## YScAl2N4 (Cm)
rSCAN results
conduction-band effective mass: 0.40 m0

## In3Ga2AlP6 (Cm), +2% uniaxial strain along [100], other dimensions held
DFT (PBEsol) results
conduction-band effective mass: 0.09 m0